Simulation summary

crystal & space group & method & remark & formation enthalpy [eV per atom] \\
\hline
Mo3Ag & Cmmm & DFT-HSE06 & doubtful: it includes the strain energy of another functional's geometry & 0.31 \\
Ga$_8$N$_3$As$_4$Sb & P3m1 & DFT (LDA) & doubtful: it includes the strain energy of another functional's geometry & -0.09 \\
Cu$_3$SbTe$_4$ & Pmn2$_1$ & PET-MAD-S 1.6 (machine-learned potential) & - & -0.08 \\
Rb$_2$Mg$_2$BiAs & Imma & PET-OMat-S (machine-learned potential) & - & -0.53 \\